Computed values

With DFT (r2SCAN), we obtain for the (01-12) face of Cu2MnN2 in R-3m a surface energy of 1.0 J/m2.